compound	symmetry	theory	result
Zr3PdPt2Zn3	P-62m	r²SCAN	zz component of the Zr electric-field-gradient tensor in its principal axis system 4.04 ×10²¹ V/m²; asymmetry parameter of the electric field gradient at Zr 0.97; absolute value of eQV_zz/h at the zirconium nucleus 17.2 MHz; highest ν_NQR(Zr) 4.57 MHz; zz component of the Pd electric-field-gradient tensor in its principal axis system 2.94 ×10²¹ V/m²; asymmetry parameter of the electric field gradient at Pd 0.00
CuZr₅Ge₃	P6₃/mcm	r²SCAN	zz component of the Cu electric-field-gradient tensor in its principal axis system -1.53 ×10²¹ V/m²; asymmetry parameter of the electric field gradient at Cu 0.00; absolute value of eQV_zz/h at the copper nucleus 8.12 MHz; highest ν_NQR(Cu) 4.06 MHz; zz component of the Ge electric-field-gradient tensor in its principal axis system 5.01 ×10²¹ V/m²; asymmetry parameter of the electric field gradient at Ge 0.72
Ba2VSi2O8	P4bm	r²SCAN+U	zz component of the Ba electric-field-gradient tensor in its principal axis system -14.9 ×10²¹ V/m²; asymmetry parameter of the electric field gradient at Ba 0.11; absolute value of eQV_zz/h at the barium nucleus 85.0 MHz; highest ν_NQR(Ba) 42.6 MHz; zz component of the V electric-field-gradient tensor in its principal axis system 10.5 ×10²¹ V/m²; asymmetry parameter of the electric field gradient at V 0.00
AlAgY₄	P4/mmm	r²SCAN	zz component of the Ag electric-field-gradient tensor in its principal axis system -2.97 ×10²¹ V/m²; asymmetry parameter of the electric field gradient at Ag 0.00; zz component of the Al electric-field-gradient tensor in its principal axis system -0.99 ×10²¹ V/m²; asymmetry parameter of the electric field gradient at Al 0.00; absolute value of eQV_zz/h at the aluminum nucleus 3.50 MHz; highest ν_NQR(Al) 1.05 MHz
NiCaAs₂	I4/mmm	r²SCAN	zz component of the Ca electric-field-gradient tensor in its principal axis system -0.46 ×10²¹ V/m²; asymmetry parameter of the electric field gradient at Ca 0.00; absolute value of eQV_zz/h at the calcium nucleus 0.453 MHz; highest ν_NQR(Ca) 0.097 MHz; zz component of the Ni electric-field-gradient tensor in its principal axis system 1.84 ×10²¹ V/m²; asymmetry parameter of the electric field gradient at Ni 0.00
MoKCs₂Cl₆	Fm3̄m	r²SCAN+U+rVV10	zz component of the Cs electric-field-gradient tensor in its principal axis system 0.00 ×10²¹ V/m²; zz component of the K electric-field-gradient tensor in its principal axis system 0.00 ×10²¹ V/m²; zz component of the Mo electric-field-gradient tensor in its principal axis system 0.00 ×10²¹ V/m²; zz component of the Cl electric-field-gradient tensor in its principal axis system 9.80 ×10²¹ V/m²; asymmetry parameter of the electric field gradient at Cl 0.00; absolute value of eQV_zz/h at the chlorine nucleus 19.4 MHz
Ga₃Sc	P6₃/mmc	r²SCAN	zz component of the Sc electric-field-gradient tensor in its principal axis system 0.24 ×10²¹ V/m²; asymmetry parameter of the electric field gradient at Sc 0.00; absolute value of eQV_zz/h at the scandium nucleus 1.30 MHz; highest ν_NQR(Sc) 0.279 MHz; zz component of the Ga electric-field-gradient tensor in its principal axis system -0.63 ×10²¹ V/m²; asymmetry parameter of the electric field gradient at Ga 0.47
AgLaBa₂	P4mm	r²SCAN	zz component of the La electric-field-gradient tensor in its principal axis system 8.62 ×10²¹ V/m²; asymmetry parameter of the electric field gradient at La 0.00; absolute value of eQV_zz/h at the lanthanum nucleus 42.9 MHz; highest ν_NQR(La) 9.20 MHz; zz component of the Ag electric-field-gradient tensor in its principal axis system -2.76 ×10²¹ V/m²; asymmetry parameter of the electric field gradient at Ag 0.00
LaPdPtAl	P-6m2	r²SCAN	zz component of the Pd electric-field-gradient tensor in its principal axis system 6.41 ×10²¹ V/m²; asymmetry parameter of the electric field gradient at Pd 0.00; absolute value of eQV_zz/h at the palladium nucleus 102 MHz; highest ν_NQR(Pd) 30.7 MHz; zz component of the Al electric-field-gradient tensor in its principal axis system 3.41 ×10²¹ V/m²; asymmetry parameter of the electric field gradient at Al 0.00
MoCoSr₂O₆	Fm3̄m	r²SCAN+U	zz component of the Sr electric-field-gradient tensor in its principal axis system 0.152 ×10²¹ V/m²; asymmetry parameter of the electric field gradient at Sr 0.00; absolute value of eQV_zz/h at the strontium nucleus 1.12 MHz; highest ν_NQR(Sr) 0.187 MHz; zz component of the Co electric-field-gradient tensor in its principal axis system 10.7 ×10²¹ V/m²; asymmetry parameter of the electric field gradient at Co 0.01
Pt₂Ca₂Si	Fdd2	r²SCAN	zz component of the Ca electric-field-gradient tensor in its principal axis system 3.58 ×10²¹ V/m²; asymmetry parameter of the electric field gradient at Ca 0.92; absolute value of eQV_zz/h at the calcium nucleus 3.53 MHz; highest ν_NQR(Ca) 0.688 MHz; zz component of the Si electric-field-gradient tensor in its principal axis system -2.40 ×10²¹ V/m²; asymmetry parameter of the electric field gradient at Si 0.82
AlRhTi	P6₃/mmc	r²SCAN	zz component of the Al electric-field-gradient tensor in its principal axis system 1.71 ×10²¹ V/m²; asymmetry parameter of the electric field gradient at Al 0.01; absolute value of eQV_zz/h at the aluminum nucleus 6.07 MHz; highest ν_NQR(Al) 1.82 MHz